First-principles data

We ran HSE06 on a nearest-neighbor Ga_{Mg}–N_{O} pair in periclase (MgO) (charge +1, spin 1/2, about C2v symmetry, nucleus: Mg with 5 O at 2.08 to 2.11 Å and 1 N at 2.22 Å, 2.22 Å from the atom with the most spin) (remark: the isotropic part lacks core polarization) and found that its principal ²⁵Mg hyperfine value (smallest in size) is 1.67 MHz, its principal ²⁵Mg hyperfine value (middle in size) is 2.21 MHz and its principal ²⁵Mg hyperfine value (largest in size) is 2.27 MHz.